r2SCAN + SOC predicts that SrCuScS3 (space group Cmcm) has a valence spin splitting of 0.00 meV, a valence spin splitting coefficient α of 0.00 eV Å, a conduction spin splitting of 0.00 meV and a conduction spin splitting coefficient α of 0.00 eV Å.
r2SCAN meta-GGA predicts that orthorhombic Sr2RhIrAl4 (space group No. 38) has a mean Bader basin volume (Sr) of 20.5 Å³, a mean Bader basin volume (Rh) of 36.9 Å³, a mean Bader basin volume (Ir) of 41.4 Å³ and a mean Bader basin volume (Al) of 14.4 Å³.
r2SCAN+rVV10 gives the 119Sn Mössbauer spectrum of tetragonal MgZnSn2As4 (space group No. 82) a mean isomer shift against CaSnO3 or SnO2 of 1.77 mm/s.
r2SCAN meta-GGA gives Ba3Al2 (space group Cmmm) a reflectance (450 nm) of 43 %, a reflectance (550 nm) of 47 %, a reflectance (633 nm) of 49 % and a reflectance (650 nm) of 49 %.
r2SCAN meta-GGA gives orthorhombic TiMoRe (space group No. 63) a states at the Fermi level per eV per atom of its element (Ti 3d) of 0.32, a states at the Fermi level per eV per atom of its element (Mo 4d) of 0.36 and a states at the Fermi level per eV per atom of its element (Re 5d) of 0.28.
r2SCAN meta-GGA gives tetragonal Yb2MgSi2 (space group No. 127) an interband ε2 (3 eV) of 14 and an interband ε2 (5 eV) of 7.3.
r2SCAN+rVV10 predicts that rhombohedral Ba3AgUS6 (space group No. 167) has an electrons per atom (filled shells, Ag 4d) of 9.9, a band centre from the valence band top (filled shells, Ag 4d) of -2.83 eV, an electrons per atom (filled shells, Ba 5p) of 6.0, a band centre from the valence band top (filled shells, Ba 5p) of -12.34 eV, an electrons per atom (filled shells, U 6d) of 2.8 and an electrons per atom (filled shells, U 5f) of 2.9.
r2SCAN meta-GGA predicts that trigonal LaGaIrO6 (space group No. 163) has a bulk modulus of 145 GPa.